Calculated properties

ordered CuIn0.5Ga0.5Se2 in I-4, Ni_Cu defect (site 1 of 2), 1 out of 8; DFT-LDA; calculated gap between filled and empty levels: 0.000 eV